First-principles data

free-standing TiO$_2$ in the rutile structure (P42/mnm, (110) slab, thickness = 4 cation layers), (2×1) cell, 2 NH$_3$(ads)/38 Å² on each side | LDA on r2SCAN+rVV10 geometries (remark: not checked against measurements; these methods wrongly put other TiO2 phases below rutile) | relative energy (bulk P42/mnm rutile plus free NH$_3$ at 0 K taken as zero) -46.6 meV per cation